{"formula": "AsSAt", "sg": "No. 11", "xc": "PET-MAD-S 1.6 (machine-learned potential)", "remark": "doubtful: it relaxed to a cell whose proportions differ from the given one's by over 8%", "lowest q = 0 optical phonon frequency ν_opt (minus sign if imaginary) [cm-1]": -87.93}